DFT (r2SCAN) gives Li3Pd2H3 (I4/mmm) a shear modulus of 30 GPa and a Young's modulus of 76 GPa. r²SCAN+rVV10 gives Sc4RuBr6 (Pbam) a shear modulus of 16 GPa and a Young's modulus of 40 GPa. DFT (r2SCAN) predicts that ScIn2GaO6 (Pna21) has a shear modulus of 60 GPa and a Young's modulus of 160 GPa. DFT-PBEsol predicts that BaB3P5 (P-421m) has a shear modulus of 53 GPa and a Young's modulus of 131 GPa.